r2SCAN+rVV10 predicts that a free-standing (110) film of 6 cation layers cut from tetragonal (P42/nmc) Hf0.5Zr0.5O2 (indexed on a 3.6 × 3.6 × 5.2 Å cell, Hf and Zr in alternate planes, at +1.5% biaxial strain, bare, held to its symmetry) (remark: the same calculation in HSE06 missed its lab check; keeps its phase only while its symmetry is held; the k-mesh can miss a band edge) has an ionisation energy (from the bulk band edge, mean of both faces) of 8.02 eV.

one-shot HSE06 on r2SCAN+rVV10 orbitals and geometries gives an unsupported (110) nanosheet comprising 8 cationic layers of m-ZrO2 (P21/c) (surface peroxide formed by adding 1 O to each face of the 39 Å² cell) (remark: not checked against measurements; the k-mesh can miss a band edge) an ionisation energy (mean of both faces) of 7.12 eV, an electron affinity (mean of both faces) of 1.98 eV and a theoretical band gap (counting any surface states) of 5.14 eV.

HSE06 on r2SCAN+rVV10 geometries gives a substrate-free HfO2 film 2 cation layers thick, cut parallel to the (110) plane of the non-polar Pbcn crystal (pristine surface, indexed using lattice parameters 4.9, 5.7 and 5.2 Å) (remark: not checked against measurements; the k-mesh can miss a band edge) an ionisation energy (mean of both faces) of 7.77 eV, an electron affinity (mean of both faces) of 1.73 eV and a theoretical band gap (counting any surface states) of 6.04 eV.